First-principles data

| Crystal | Symmetry | Case | Method | Remark | Result |
|---|---|---|---|---|---|
| ZrMgSc<sub>2</sub>As<sub>4</sub> | Cmmm | point defect H<sub>i</sub> | DFT (r2SCAN) | - | binding energy of one added H atom -1.06 eV; volume that one added H atom takes up 2.2 Å³; change of the cell's net moment with one H atom added 0.00 μB |
| W<sub>2</sub>ScB<sub>4</sub> | Immm | point defect H<sub>i</sub> | DFT (r2SCAN) | - | binding energy of one added H atom -1.51 eV; volume that one added H atom takes up 2.9 Å³; change of the cell's net moment with one H atom added 0.00 μB |
| Al<sub>4</sub>EuLa | F-43m | point defect H<sub>i</sub> | DFT (r2SCAN) | - | binding energy of one added H atom -0.12 eV; volume that one added H atom takes up 4.0 Å³; change of the cell's net moment with one H atom added 0.11 μB |
| ReB2-type osmium diboride | - | point defect H<sub>i</sub> | DFT (r2SCAN) | - | binding energy of one added H atom -1.93 eV; volume that one added H atom takes up 3.4 Å³; change of the cell's net moment with one H atom added 0.00 μB |
| Al<sub>2</sub>CuPt<sub>4</sub>Co | Amm2 | point defect H<sub>i</sub> | DFT-PBEsol | - | binding energy of one added H atom -0.53 eV; volume that one added H atom takes up 3.0 Å³; change of the cell's net moment with one H atom added -0.12 μB |
| NiGd | Cmcm | point defect H<sub>i</sub> | DFT (r2SCAN) | - | binding energy of one added H atom 0.51 eV; volume that one added H atom takes up 2.2 Å³; change of the cell's net moment with one H atom added -0.19 μB |
| FeLaGe<sub>3</sub> | I4mm | point defect H<sub>i</sub> | DFT (r2SCAN) | - | binding energy of one added H atom -0.28 eV; volume that one added H atom takes up 1.5 Å³; change of the cell's net moment with one H atom added -0.42 μB |
| NdCoGe3 | I4mm | interstitial H | DFT (r2SCAN) | 4f moments left out | binding energy of one added H atom -0.54 eV; volume that one added H atom takes up 3.7 Å³; change of the cell's net moment with one H atom added 0.00 μB |
| Pd<sub>2</sub>Ni<sub>2</sub>MgSc<sub>4</sub> | I4/mmm | point defect H<sub>i</sub> | BEEF-vdW | - | binding energy of one added H atom 0.85 eV; volume that one added H atom takes up 1.3 Å³; change of the cell's net moment with one H atom added 0.00 μB |
| Ni<sub>5</sub>Sb<sub>2</sub> | C2/m | point defect H<sub>i</sub> | DFT (r2SCAN) | - | binding energy of one added H atom -0.39 eV; volume that one added H atom takes up 3.1 Å³; change of the cell's net moment with one H atom added 0.00 μB |
| Cu<sub>5</sub>Gd | P6/mmm | point defect H<sub>i</sub> | DFT (r2SCAN) | - | binding energy of one added H atom 0.13 eV; volume that one added H atom takes up 1.9 Å³; change of the cell's net moment with one H atom added -0.01 μB |
| LaPd | Cmcm | interstitial H | DFT-PBE | - | binding energy of one added H atom 0.45 eV; volume that one added H atom takes up 0.8 Å³; change of the cell's net moment with one H atom added 0.00 μB |
| Ca3Cu7Al2 | R-3m | interstitial H | DFT (r2SCAN) | - | binding energy of one added H atom 0.16 eV; volume that one added H atom takes up 3.3 Å³; change of the cell's net moment with one H atom added 0.00 μB |
| bcc Fe | Im-3m | interstitial H | DFT (r2SCAN) | - | binding energy of one added H atom -0.10 eV; volume that one added H atom takes up 1.9 Å³; change of the cell's net moment with one H atom added -0.29 μB; net moment lost on adding one H atom 0.29 μB |
| Pd9B | P-1 | interstitial H | DFT (r2SCAN) | - | binding energy of one added H atom 0.28 eV; volume that one added H atom takes up 3.6 Å³; change of the cell's net moment with one H atom added -0.97 μB |
| Al<sub>3</sub>Ni<sub>5</sub>Si<sub>7</sub> | C2 | point defect H<sub>i</sub> | BEEF-vdW | - | binding energy of one added H atom -1.20 eV; volume that one added H atom takes up 3.4 Å³; change of the cell's net moment with one H atom added 0.00 μB |
| InPtHo | P-62m | point defect H<sub>i</sub> | DFT (r2SCAN) | 4f moments left out | binding energy of one added H atom 0.39 eV; volume that one added H atom takes up 5.4 Å³; change of the cell's net moment with one H atom added 0.00 μB |
| Pd<sub>2</sub>YSi<sub>2</sub> | I4/mmm | point defect H<sub>i</sub> | DFT (r2SCAN) | - | binding energy of one added H atom -0.56 eV; volume that one added H atom takes up 3.0 Å³; change of the cell's net moment with one H atom added 0.00 μB |
| PtPd<sub>2</sub>Sc<sub>3</sub>Sm<sub>3</sub> | P-62m | point defect H<sub>i</sub> | DFT (r2SCAN) | - | binding energy of one added H atom 0.75 eV; volume that one added H atom takes up 1.1 Å³ |
| MoNbTiB<sub>6</sub> | R3m | point defect H<sub>i</sub> | DFT (r2SCAN) | - | binding energy of one added H atom -0.67 eV; volume that one added H atom takes up 1.5 Å³; change of the cell's net moment with one H atom added 0.00 μB |
| body-centered tetragonal erbium rhodium boride | - | point defect H<sub>i</sub> | DFT (r2SCAN) | 4f moments left out | binding energy of one added H atom -0.78 eV; volume that one added H atom takes up 3.4 Å³; change of the cell's net moment with one H atom added 0.00 μB |
| Al<sub>2</sub>Sr | P4/nmm | point defect H<sub>i</sub> | DFT (r2SCAN) | - | binding energy of one added H atom 0.40 eV; volume that one added H atom takes up -2.0 Å³; change of the cell's net moment with one H atom added 0.00 μB |
| alpha-aluminum(III) oxide | - | point defect H<sub>i</sub> | DFT (r2SCAN) | - | binding energy of one added H atom -3.62 eV; volume that one added H atom takes up 2.6 Å³; change of the cell's net moment with one H atom added 1 μB |
| PtAc<sub>2</sub> | Pnma | point defect H<sub>i</sub> | DFT (r2SCAN) | - | binding energy of one added H atom 0.97 eV; volume that one added H atom takes up -6.2 Å³; change of the cell's net moment with one H atom added 0.00 μB |